Simulation summary

compound  space group  system  method  remark  forward hop barrier [eV]
ruthenium  P63/mmc, no. 194  Sb solute–vacancy exchange jump into a neighboring Ru site, jump vector (1, 1, 0) in fractional coordinates, jump length 2.7 Å  PBEsol  not checked against measurements  0.92